* freestanding AlN thin film with (100) surfaces and 4 cation layers derived from the Fm-3m rocksalt structure, without adsorbed species: r²SCAN+rVV10 (remark: this method missed its lab check) cation layer 1–2 spacing change vs. bulk (layer 1 at surface, avg. of both sides) -1.8 %, cation layer 2–3 spacing change vs. bulk (layer 1 at surface, avg. of both sides) 0.8 %
* freestanding HfO2 membrane with (-101) faces and 8 cation layers, derived from the monoclinic P21/c polymorph, each surface carrying 1 added H2O per 35 Å²: r²SCAN+rVV10 (remark: not checked against measurements) cation layer 1–2 spacing change vs. bulk (layer 1 at surface, avg. of both sides) -5.8 %, cation layer 2–3 spacing change vs. bulk (layer 1 at surface, avg. of both sides) 3.7 %, cation layer 3–4 spacing change vs. bulk (layer 1 at surface, avg. of both sides) 0.4 %, cation layer 4–5 spacing change vs. bulk (layer 1 at surface, avg. of both sides) -0.1 %